DFT results

rhombohedral ordered MoSe1.5Te0.5 in R3m, neutral vacancy on the Se sublattice (site 3 of 3), 24-atom host supercell / r²SCAN+rVV10 / average outward relaxation of the first-neighbor shell around the defect -0.028 angstrom / largest atomic shift in the host crystal 0.035 angstrom
ZrTiIr2Co2Zn2 in P-4m2, neutral Ti-on-Ir antisite, 32-atom cell / r2SCAN meta-GGA (remark: doubtful: the result may have an error that comes from the set-up or the analysis) / average outward relaxation of the first-neighbor shell around the defect 0.008 angstrom
TiSi4TaC6 in P3m1, neutral Ti vacancy, 48-atom cell / r2SCAN meta-GGA / average outward relaxation of the first-neighbor shell around the defect 0.081 angstrom / largest atomic shift in the host crystal 0.152 angstrom
rhombohedral BaLaNO in R3m, neutral Ba antisite on the La site, 28-atom host supercell / r2SCAN meta-GGA / average outward relaxation of the first-neighbor shell around the defect 0.189 angstrom / largest atomic shift in the host crystal 0.242 angstrom
tetragonal Cr3V in P4/mmm, neutral vacancy on the vanadium sublattice, 32-atom host supercell / r2SCAN meta-GGA / average outward relaxation of the first-neighbor shell around the defect -0.054 angstrom / largest atomic shift in the host crystal 0.054 angstrom
Cs2UBr6 in Fm-3m, neutral Cs vacancy, 36-atom cell / DFT (PBEsol) / average outward relaxation of the first-neighbor shell around the defect 0.078 angstrom / largest atomic shift in the host crystal 0.084 angstrom
tetragonal B2Cr2Ni in P4/mbm, neutral B antisite on the Ni site, 40-atom host supercell / r2SCAN meta-GGA / average outward relaxation of the first-neighbor shell around the defect -0.026 angstrom / largest atomic shift in the host crystal 0.064 angstrom
tetragonal Hf2Pd9Zr in P4/mmm, neutral vacancy on the Pd sublattice (site 4 of 4), 24-atom host supercell / r2SCAN meta-GGA / average outward relaxation of the first-neighbor shell around the defect -0.024 angstrom / largest atomic shift in the host crystal 0.074 angstrom
rhombohedral Cd4Mg2Se7Zn in R3m, neutral vacancy on the Se sublattice (site 4 of 7), 42-atom host supercell / r2SCAN meta-GGA / average outward relaxation of the first-neighbor shell around the defect -0.360 angstrom / largest atomic shift in the host crystal 0.573 angstrom
tetragonal FrH2Na in P4/nmm, neutral vacancy on the H sublattice (4-fold site), 32-atom host supercell / r2SCAN meta-GGA / average outward relaxation of the first-neighbor shell around the defect 0.076 angstrom / largest atomic shift in the host crystal 0.077 angstrom
tetragonal FeGaMn in I4mm, neutral vacancy on the Ga sublattice, 27-atom host supercell / DFT (PBEsol) (remark: doubtful) / average outward relaxation of the first-neighbor shell around the defect -0.032 angstrom / largest atomic shift in the host crystal 0.116 angstrom
BaSr2O in Fd-3m, neutral Sr vacancy, 32-atom cell / r2SCAN meta-GGA / average outward relaxation of the first-neighbor shell around the defect 1.849 angstrom / largest atomic shift in the host crystal 1.849 angstrom
orthorhombic MnSiY in Pnma, neutral Y antisite on the Mn site, 24-atom host supercell / r2SCAN meta-GGA / average outward relaxation of the first-neighbor shell around the defect 0.158 angstrom / largest atomic shift in the host crystal 0.175 angstrom
Ba2CaUO6 in P21/c, neutral U vacancy, 40-atom cell / DFT (PBEsol) / average outward relaxation of the first-neighbor shell around the defect -0.132 angstrom / largest atomic shift in the host crystal 0.895 angstrom
monoclinic AlGaInSb3 in Pm, neutral vacancy on the In sublattice (site 2 of 2), 48-atom host supercell / r2SCAN meta-GGA / average outward relaxation of the first-neighbor shell around the defect -0.436 angstrom / largest atomic shift in the host crystal 0.594 angstrom
VPt3Se8 in P2/m, neutral Pt-on-Se antisite (site 1 of 4), 24-atom cell / rVV10 / average outward relaxation of the first-neighbor shell around the defect -0.045 angstrom / largest atomic shift in the host crystal 0.170 angstrom